Compound; Case; Theory; Remark; Mean polar displacement Δ_Ti along a [Å]; Average polar displacement of Ti along b [Å]; Average polar shift of Ti in the c direction [Å]; P_ion (formal charges) [μC cm⁻²]
perovskite (BaTiO3)_8 cell with 1 O missing and Er occupying 2 of the Ti positions; lowest arrangement found, stress-free, space group P1, pseudocubic axes a ≤ b ≤ c; DFT (PBEsol); "not checked against measurements; includes local shifts around the defects"; 0.118; 0.118; 0.056; 17.8
SrTiO3 (perovskite, 8 f.u. cell, 4 Nd in place of Sr, 4 Al in place of Ti); one quasi-random cell, stress-free, space group Cc, pseudocubic axes a ≤ b ≤ c; DFT (PBEsol); "not checked against measurements; omits the quantum motion that keeps real SrTiO3 non-polar; includes local shifts around the defects"; 0.009; 0.009; 0.009; 1.2